Formula & Case & Method & Remark & Polymorph energy of the bulk from which the slab was cut, measured from the monoclinic (P21/c) bulk [meV per cation] \\
\hline
t-HfO2 (101) slab in vacuum (P42/nmc, 8 cation layers) & reference cell for hkl: 3.6 × 3.6 × 5.2 Å, adsorbate loading per face: 4 H2O per 45 Å² & r2SCAN+rVV10 & not checked against measurements & 127.8 \\
a free-standing (101) film of 8 cation layers cut from polar orthorhombic (Pca21) Hf0.5Zr0.5O2 & polar axis c, Hf and Zr in alternate planes, with 1 × (O added as a peroxide) on each face per 37 Å² cell & HSE06 on r2SCAN+rVV10 geometries & not checked against measurements & 66.5 \\